Compound; System; Functional; Remark; ΔE_ads relative to the clean surface (positive = weaker adsorption) [eV]
(CH3)2NNH2 adsorbed on Ru(0001) precovered with 2.5 acac per nm²; 1.59 nm² cell, acac: acetylacetonate; optB88-vdW//rev-vdW-DF2; "the same calculation in rev-vdW-DF2 missed its lab check on clean surfaces; the clean surface's cell may differ in width"; 0.48